Simulation summary

| Formula | Space group | Theory | Result |
|---|---|---|---|
| Rb₂CrO₃ | #15 | r2SCAN+U | m*_h,∥c 9.4 m_e; m*_h,b 30 m_e |
| KH₃Se₂O₆ | #60 | r2SCAN+rVV10 | m*_h,∥c 3.7 m_e; a-axis hole mass m_h,a 9.8 m_e; m*_h,b 12 m_e |